| Crystal | System | Method | Remark | Isotropic ⁹⁵Mo hyperfine coupling a [MHz] | Molybdenum-95 axial hyperfine coupling b (A∥ = a + 2b) [MHz] |
|---|---|---|---|---|---|
| 4H-silicon carbide | interstitial Mo atom, 4H polytype, charge +2, spin 1, about Cs symmetry, nucleus: Mo with 6 C at 2.13 to 2.30 Å and 6 Si at 2.20 to 2.57 Å, part of the defect and with the most spin | DD-PBE0 on HSE06 geometries | transition-metal guests' couplings missed their lab check; the ground state is unsure; the orbital term is left out, and may be large | 48.1 | -9.60 |